Computed values

Task: estimate the PBE+D3(BJ) result for HfVSe4 (P2/m) (+1.5% biaxial strain in the (100) plane, other dimensions held) (remark: doubtful: the average over energy may be far from the value at the Fermi level itself, and can even change the other way).
Answer: DOS near E$_F$ (about ±0.2 eV) 0.483 states/eV per atom and spin polarization near E$_F$ 76.11 %

Task: estimate the r2SCAN meta-GGA result for GaAl$_5$P$_6$ (P3m1, no. 156) (remark: doubtful: it includes the strain energy of another functional's geometry).
Answer: enthalpy of formation -0.71 eV/atom

Task: estimate the DFT (PBE) result for AuFeV$_2$O$_7$ (C2, no. 5) (+1.5% (001) biaxial strain).
Answer: maximum first-shell bond length around vanadium 1.807 angstrom and perpendicular strain ε$_⊥$ along the (001) normal -1.169 %

Q: What does DFT (PBE) give for Sr2MnO4 (I4/mmm) (-0.8% biaxial strain in the (001) plane)?
A: The unit-cell edge length a is 3.782 angstrom, the lattice parameter c is 12.69 angstrom, the density ρ is 5.383 g/cm³, the mean nearest-neighbour distance is 2.099 angstrom, the smallest first-neighbour distance of oxygen is 1.891 angstrom and the maximum first-shell bond length around oxygen is 1.977 angstrom.
In experiments on unstrained Sr2MnO4 (K2MgF4 type, I4/mmm), a = 3.79, c = 12.43 Å.

Q: What does DFT (PBEsol) give for an isolated sheet of ordered Mo$_{0.25}$W$_{0.75}$Te$_2$?
A: The mean nearest-neighbour distance is 2.705 angstrom, the separation of the outermost nuclei along the surface normal is 3.615 angstrom, the unit-cell edge length a is 6.978 angstrom and the average nearest-neighbor distance at the 3-coordinate Te site is 2.706 angstrom.

Q: What does HSE06@PBE give for SnGe$_4$Si$_7$ (Cm, no. 8)?
A: The computed E$_g$ (direct) is 0.989 eV.

Q: What does PET-MAD-S 1.6 (machine-learned potential) give for Ni$_2$AgCuAl$_2$ (Amm2, no. 38)?
A: The cell volume per atom is 15.0 Å³/atom.

Task: estimate the WC result for Sb$_2$InP$_3$ (P$\bar{6}$m2, no. 187).
Answer: cell volume per atom 26.6 Å³/atom

Q: What does RPBE give for ordered Si$_{0.5}$Sn$_{0.5}$ (P$\bar{3}$m1, no. 164)?
A: The DOS near E$_F$ (about ±0.2 eV) is 0.301 states/eV per atom.

Q: What does PET-MAD-S 1.6 (machine-learned potential) give for Ba$_2$Sn$_2$N$_3$F$_3$ (Cm, no. 8)?
A: The Voigt–Reuss–Hill shear modulus is 43.68 GPa, the polycrystalline Young's modulus (Hill) is 110.0 GPa, the Poisson's ratio (Voigt–Reuss–Hill average) is 0.259, the longitudinal wave velocity of the polycrystalline aggregate is 4.681 km s⁻¹, the transverse elastic wave velocity in the polycrystal is 2.671 km s⁻¹ and the elastic Debye temperature θ$_D$ is 346.6 K.

Q: What does PBE+D3(BJ) give for ordered Hf$_{0.5}$Ti$_{0.5}$I$_4$ (P2, no. 3) (uniaxially strained by -0.5% along [100])?
A: The unit-cell edge length a is 6.855 angstrom, the length of lattice vector b is 8.252 angstrom, the lattice parameter c is 7.043 angstrom, the density ρ is 5.437 g/cm³, the mean nearest-neighbour distance is 2.706 angstrom and the smallest first-neighbour distance of titanium is 2.579 angstrom.

Q: What does LAK give for ordered GeSe$_{0.8}$Te$_{0.2}$ (C2/m, no. 12) (pressure: 2 GPa)?
A: The cell volume per atom is 24.2 Å³/atom.

Q: What does PBE0@PBE give for ordered WSe$_{0.25}$S$_{1.75}$ (Cm, no. 8)?
A: The computed electronic band gap is 1.98 eV.

Task: estimate the r2SCAN meta-GGA result for ZrGeSi$_2$O$_8$ (P2/m, no. 10).
Answer: m$_h$* (harmonic average over directions) 1.581 mₑ

Task: estimate the EAM (force field) result for Fe$_2$CoNi (Fm$\bar{3}$m, no. 225) (pressure: 3 GPa).
Answer: cell volume per atom 11.2 Å³/atom

Task: estimate the r2SCAN meta-GGA result for Au$_3$NiCu$_4$Sn$_4$ (Amm2, no. 38).
Answer: DOS near E$_F$ (about ±0.4 eV) 0.306 states/eV per atom